DFT results

We ran PBEsol on monoclinic TiSe$_{2}$O$_{6}$ (space group P2$_{1}$/c, No. 14) and found that its lowest photon energy hν with α ≥ 10 μm⁻¹ is 2.911 eV, its reflectance at 589 nm is 18.39 %, its n at 589 nm is 2.502, its absorption index k at 589 nm is 0.000, its n at 193 nm is 1.845 and its absorption index k at 193 nm is 1.232.
We ran HSE06 on monoclinic Hg$_{2}$Mg$_{2}$BeSe$_{3}$Te$_{2}$ (space group Cm, No. 8) and found that its lowest photon energy hν with α ≥ 10 μm⁻¹ is 2.572 eV, its reflectance at 589 nm is 25.23 %, its n at 589 nm is 2.991, its absorption index k at 589 nm is 0.273, its n at 193 nm is 2.204 and its absorption index k at 193 nm is 1.951.
We ran rMGGAC on orthorhombic Rb$_{2}$LiSb (space group Cmcm, No. 63) and found that its lowest photon energy hν with α ≥ 10 μm⁻¹ is 2.435 eV, its reflectance at 589 nm is 24.40 %, its n at 589 nm is 2.945, its absorption index k at 589 nm is 0.138, its n at 193 nm is 1.280 and its absorption index k at 193 nm is 0.918.
When orthorhombic Ca$_{2}$MgTeS$_{2}$ (space group Immm, No. 71) is calculated with TASK, the lowest photon energy hν with α ≥ 10 μm⁻¹ is 4.621 eV, the reflectance at 589 nm is 14.23 %, the n at 589 nm is 2.211, the absorption index k at 589 nm is 0.000, the n at 193 nm is 2.686 and the absorption index k at 193 nm is 1.166.
When monoclinic Mg$_{2}$GaAl$_{2}$InO$_{8}$ (space group Cm, No. 8) is calculated with PBEsol, the lowest photon energy hν with α ≥ 10 μm⁻¹ is 4.160 eV, the reflectance at 589 nm is 10.72 %, the n at 589 nm is 1.974, the absorption index k at 589 nm is 0.000, the n at 193 nm is 2.081 and the absorption index k at 193 nm is 0.468.
We ran r²SCAN on monoclinic InGaS$_{3}$ (space group Cc, No. 9) and found that its lowest photon energy hν with α ≥ 10 μm⁻¹ is 3.385 eV, its reflectance at 589 nm is 19.87 %, its n at 589 nm is 2.607, its absorption index k at 589 nm is 0.055, its n at 193 nm is 2.432 and its absorption index k at 193 nm is 1.697.
When triclinic K$_{4}$LiAg$_{3}$Ti$_{2}$S$_{8}$ (space group P1, No. 1) is calculated with HSE06, the lowest photon energy hν with α ≥ 10 μm⁻¹ is 2.901 eV, the reflectance at 589 nm is 18.15 %, the n at 589 nm is 2.473, the absorption index k at 589 nm is 0.158, the n at 193 nm is 1.929 and the absorption index k at 193 nm is 1.049.
Experiment gives PbZrO3 (Pbam) a refractive index of 2.2 (at 589 nm, greatest principal value). We ran SCAN on rhombohedral PZO (PbZrO$_{3}$) (space group R$\bar{3}$c, No. 167) and found that its lowest photon energy hν with α ≥ 10 μm⁻¹ is 3.537 eV, its reflectance at 589 nm is 19.48 %, its n at 589 nm is 2.580, its absorption index k at 589 nm is 0.000, its n at 193 nm is 2.474 and its absorption index k at 193 nm is 1.887.
When orthorhombic Th$_{2}$Tl$_{2}$Au$_{2}$SeS$_{5}$ (space group Amm2, No. 38) is calculated with r²SCAN, the lowest photon energy hν with α ≥ 10 μm⁻¹ is 2.492 eV, the reflectance at 589 nm is 30.00 %, the n at 589 nm is 3.422, the absorption index k at 589 nm is 0.025, the n at 193 nm is 1.846 and the absorption index k at 193 nm is 1.599.
When monoclinic Bi$_{4}$SiGeO$_{10}$ (space group Cm, No. 8) is calculated with r²SCAN, the lowest photon energy hν with α ≥ 10 μm⁻¹ is 4.577 eV, the reflectance at 589 nm is 14.91 %, the n at 589 nm is 2.258, the absorption index k at 589 nm is 0.000, the n at 193 nm is 2.315 and the absorption index k at 193 nm is 1.327.
We ran SCAN+rVV10 on monoclinic Sr$_{2}$SnS$_{3}$ (space group C2/c, No. 15) and found that its lowest photon energy hν with α ≥ 10 μm⁻¹ is 2.374 eV, its reflectance at 589 nm is 28.36 %, its n at 589 nm is 3.279, its absorption index k at 589 nm is 0.031, its n at 193 nm is 1.575 and its absorption index k at 193 nm is 1.375.
We ran HSE06 on monoclinic MgGaVS$_{3}$Se (space group Cm, No. 8) and found that its lowest photon energy hν with α ≥ 10 μm⁻¹ is 2.618 eV, its reflectance at 589 nm is 19.14 %, its n at 589 nm is 2.555, its absorption index k at 589 nm is 0.006, its n at 193 nm is 2.256 and its absorption index k at 193 nm is 1.354.
When Ge2Mg2SeS2Te (space group Cm) is calculated with HSE06, the lowest photon energy hν with α ≥ 10 μm⁻¹ is 2.205 eV, the reflectance at 589 nm is 40.05 %, the n at 589 nm is 4.438, the absorption index k at 589 nm is 0.208, the n at 193 nm is 1.855 and the absorption index k at 193 nm is 2.085.
We ran r²SCAN0 on monoclinic CoRhAs$_{2}$P$_{2}$ (space group Pc, No. 7) and found that its lowest photon energy hν with α ≥ 10 μm⁻¹ is 2.163 eV, its reflectance at 589 nm is 45.66 %, its n at 589 nm is 5.144, its absorption index k at 589 nm is 0.346, its n at 193 nm is 1.964 and its absorption index k at 193 nm is 2.987.
We ran PBEsol on orthorhombic MgHfTiO$_{5}$ (space group Cmc2$_{1}$, No. 36) and found that its lowest photon energy hν with α ≥ 10 μm⁻¹ is 3.734 eV, its reflectance at 589 nm is 15.12 %, its n at 589 nm is 2.273, its absorption index k at 589 nm is 0.000 and its n at 193 nm is 2.473.
We ran PBEsol on orthorhombic Mg$_{4}$Ag$_{2}$InGaS$_{8}$ (space group Amm2, No. 38) and found that its lowest photon energy hν with α ≥ 10 μm⁻¹ is 2.931 eV, its reflectance at 589 nm is 22.05 %, its n at 589 nm is 2.759, its absorption index k at 589 nm is 0.166, its n at 193 nm is 2.506 and its absorption index k at 193 nm is 1.735.